DFT results

Formula  Case  Functional  Bond length from Hf to the ligand's alcohol O [Å]  Shortest bond length from Hf to the ligand's carboxyl O [Å]  Longest bond length from Hf to the ligand's carboxyl O [Å]  Bond length from Hf to hydroxide [Å]  Shortest bond length from Hf to water [Å]  Longest bond length from Hf to water [Å]
[Hf(C4H3O5)(OH)(H2O)3](aq)  distorted capped octahedral, singlet, ligand bound by 1 alcohol O and 2 carboxyl O; ligand, in any protonation state: L-malate  B3LYP-D4/C-PCM with no outer waters  2.040  2.132  2.217  2.037  2.267  2.288